Calculated properties

ωB97M-V/SMD//B3LYP-D4 predicts that the aqueous cleavage of the In-O bond of In(OH)2(H2O)-OZn(OH)(H2O)2 (a cluster model of an oxide of In, Ga, Zn or Sn, such as IGZO or ITO) by water (3 further explicit waters, in pure water, hydrolysis) (remark: this method missed its lab check; includes the metal's uptake of water; the metal may hold too few waters; forms with a further bridge, which can be much lower, were left out) has a free energy barrier to In–O bond breaking measured from the isolated reactants at 25 °C of 20.0 kJ mol⁻¹ and a free energy of the product complex with respect to the isolated reactants at 25 °C of 1.6 kJ mol⁻¹.

r2SCAN+rVV10 gives the reaction O-H* + Sn(iPr)(NMe2)3 → O-Sn(iPr)(NMe2)2* + HNMe2 (first ligand exchange) on hydroxylated α-Al2O3(0001) (15.3 bridging OH nm⁻²) (1.37 nm² cell) (remark: this method missed its lab check on barriers; includes a rearrangement after desorption; the saddle may be that of another motion) an overall barrier for reaction and desorption, taken as the largest uphill energy difference from any earlier to any later state of 0.71 eV.

ωB97M-V/SMD//B3LYP-D4 with no outer waters gives [Zr(H2PO4)2(H2O)6]²⁺ dissolved in water (square antiprismatic, singlet, ligand bound by 2 phosphoryl O, protonated at phosphoryl O ×4; ligand, in any protonation state: phosphate) a min. WBO(Zr–O_phosphoryl) of 0.62, a highest Wiberg bond order from Zr to the ligand's phosphoryl O of 0.68, a lowest Zr–H2O bond order (Wiberg) of 0.33 and a Zr–H₂O Wiberg bond order (highest value) of 0.40.

rev-vdW-DF2 gives (CH3)3CNH2 adsorbed on Ru(0001) precovered with 1.9 (Cp) per nm² (1.59 nm² cell) a smallest bond length between N of the adsorbate and Ru of the surface of 2.26 Å, a max. C-C bond length (adsorbate) of 1.54 Å and an intra-adsorbate C–N bond length of 1.50 Å.

ωB97M-V/C-PCM//B3LYP-D4 predicts that Zr-O bond breaking by acid hydrolysis (H3O⁺, aqueous) in the Zr(OH)3-OZr(OH)3 cluster model of ZrO2 (no further explicit waters, etchant at 1 mol/L, hydrolysis) (remark: this method missed its lab check; includes the metal's uptake of water; the metal may hold too few waters; with so few waters the separated reactants lie too high, so the etchant seems too reactive; forms with a further bridge, which can be much lower, were left out) has a ΔG of the reactant complex vs. separated reactants (25 °C) of -110.3 kJ mol⁻¹, a free energy barrier to Zr–O bond breaking measured from the isolated reactants at 25 °C of -16.0 kJ mol⁻¹ and a free energy of the product complex with respect to the isolated reactants at 25 °C of -12.1 kJ mol⁻¹.

PBEsol on HSE06 geometries predicts that Pt_Zr in monoclinic zirconia (charge -3, spin 1/2, about C1 symmetry, nucleus: Zr with 7 O at 2.08 to 2.31 Å and 1 Pt at 2.79 Å, 2.79 Å from the atom with the most spin) (remark: this charge is never the stable one) has a ∫(ρ↑ − ρ↓) dV over the atom's Voronoi cell of 0.007 electrons.

HSE06 on r2SCAN+rVV10 geometries predicts that vacancy-compensated In-doped Pca2₁ ZrO2, In on 6.25% of cation sites and vacancies on 1.56% of O sites ((001) film at 0% biaxial strain, one quasi-random Zr30In2O63 cell, uniform polarization reversal through the tetragonal structure) has a calculated electronic band gap (at the transition state) of 5.0 eV.

GGA-PBEsol predicts that the band of the O-H stretch of weakly hydrogen-bonded OH bonded to Si (one mode per cell) at the reacting site before the step Ta-O-H* + HfCl4 → Ta-O-HfCl3* + HCl (earlier: TaCl5 binds at O-H and loses Cl as HCl, then H2O replaces the grafted group's Cl with OH, releasing HCl (four times)) on α-cristobalite SiO2(101) with 4.9 single silanols per nm² (1.6 nm² cell) has a mean internuclear distance r of the bonds taking part in the stretch of 0.986 Å.